| crystal | symmetry | case | functional | remark | average DOS within approximately ±0.2 eV of the Fermi level [states/eV per atom] |
|---|---|---|---|---|---|
| intermetallic Ta₄VMo | P4/mmm, #123 | (110) slab, film thickness 9.0 Å | r2SCAN+SOC | doubtful | 1.055 |